Computed values

AgZn₂In₂ (C2/c) was studied in DFT (r2SCAN), where its colour CIELAB (L*) equals 92, its colour CIELAB (a*) equals -1, its colour CIELAB (b*) equals 0.00 and its colour CIELAB (C*) equals 1.